First-principles data

1. ordered Cd₀.₅Zn₀.₅Te (#156), biaxially strained by +3% in the (0001) plane, cell otherwise fixed: LDA (remark: without LO-TO splitting) highest zone-center phonon 171 cm-1
2. Fe₂CoPt (#25), under biaxial strain of -0.8% in the (001) plane: MACE-MPA-0 (machine-learned potential) (remark: doubtful: it relaxed to a cell whose proportions differ from the given one's by over 8%) volume 13 Å³/atom